1. low-density non-crystalline InGaZnO<sub>4</sub> (mass density 5.53 g/cm³), O atom (bonded to 2 Ga and 1 Zn; 2.59 Å from the defect) at an O vacancy holding one H (charge +1; as H on metal; the missing O was bonded to 1 Ga and 2 Zn; nearest metals Ga at 1.7 Å, Zn at 1.8 Å, Zn at 2.4 Å, Zn at 3.3 Å and Zn at 3.4 Å): LAK on r2SCAN geometries (remark: such values missed their lab check; a learned potential made the glass) C_Q(¹⁷O) 4.40 MHz